r2SCAN+rVV10 with HSE06 band edges run on pyrochlore Bi2Ir2O7(111)/rhombohedral InSe(0001) Schottky contact (remark: this method failed a lab check: a barrier's change between two metals on one substrate) finished: electron barrier = -0.137 eV, hole barrier = 1.26 eV
r2SCAN+rVV10 with HSE06 band edges run on β-W(110)/rhombohedral Al2O3(01-12) Schottky contact (remark: this method failed a lab check: a barrier's change between two metals on one substrate) finished: electron barrier = 3.29 eV, hole barrier = 4.91 eV; vs expt.: W on Al2O3: Schottky barrier for electrons = 3.9 eV (film, STM hot-electron injection)
DFT-r2SCAN run on LuPt on amorphous Al2O3 (remark: a learned potential made the glass; this method failed a lab check: effective work function on HfO₂) finished: effective work function = 3.73 eV
r2SCAN+rVV10 with HSE06 band edges run on cubic MgSe(100)/tetragonal BaWO4(001) heterojunction finished: valence offset (film less substrate) = 3.48 eV, conduction offset (film less substrate) = -0.203 eV